First-principles data

Task: estimate the HISS result for a Cd substitutional on Ga in Ga1 Pt1 Sr1 (P63/mmc) (1 in 8).
Answer: density of states within about 0.4 eV of the Fermi level 0.452 states/eV per atom

Q: What does HSE06 give for neutral interstitial Y in Cu4 Ga1 Y1 (Cmmm) (36-atom cell)?
A: The density of states within about 0.4 eV of the Fermi level is 0.342 states/eV per atom.

Q: What does MS-B86bl give for a Na substitutional on Zr in Fe3 V1 Zr2 (R-3m) (1 in 8) (remark: doubtful)?
A: The density of states within about 0.4 eV of the Fermi level is 0.824 states/eV per atom, the spin polarisation near the Fermi level is -2.60 %, the net spin moment of the cell is 11.67 μB and the largest spin moment on one atom is 2.020 μB.

Q: What does PBEsol give for a Ta substitutional on Sn in fluorite-type PtSn2 (1 in 16)?
A: The density of states within about 0.4 eV of the Fermi level is 0.388 states/eV per atom.

Q: What does r2SCAN give for a neutral Zn-on-Te antisite in Cu2ZnGeS2Te2 (Fmm2) (32-atom cell)?
A: The density of states within about 0.4 eV of the Fermi level is 0.142 states/eV per atom.

Task: estimate the rev-vdW-DF2+SOC result for D03 Fe3Ga (Fm-3m).
Answer: density of states within about 0.4 eV of the Fermi level 1.011 states/eV per atom, largest spin moment on one atom 2.399 μB and largest orbital moment on one atom, in size 0.081 μB
Experiment gives Fe3Ga (Fm-3m) an ordered moment of 1.5 μB (for Fe, 298 K, site A).

Q: What does HSE06 give for a neutral La-on-Ga antisite (next to 7 Ga, 1 La and 6 Zn) in Ga7 La1 Zn5 (C2) (26-atom cell)?
A: The density of states within about 0.4 eV of the Fermi level is 0.325 states/eV per atom.

Q: What does HLE17 give for Ga substituting for B in BaPt4B4 (I4/m) (1 in 12)?
A: The density of states within about 0.4 eV of the Fermi level is 0.284 states/eV per atom.

Q: What does PBEsol give for a S substitutional on Te (site 1 of 2) in As3 Sc8 Si1 Te4 (R-3m) (1 in 8)?
A: The density of states within about 0.4 eV of the Fermi level is 0.383 states/eV per atom.

Q: What does LDA give for a neutral Y interstitial in Y2PTe (R-3m) (28-atom cell)?
A: The density of states within about 0.4 eV of the Fermi level is 0.427 states/eV per atom.

Task: estimate the HSE03 result for a Sb substitutional on Co in fluorite-type cobalt disilicide (1 in 8).
Answer: density of states within about 0.4 eV of the Fermi level 0.173 states/eV per atom

Q: What does rVV10 give for a Mg substitutional on Pt in 1T-platinum(IV) selenide (P-3m1) (16.7% Mg)?
A: The density of states within about 0.4 eV of the Fermi level is 0.350 states/eV per atom.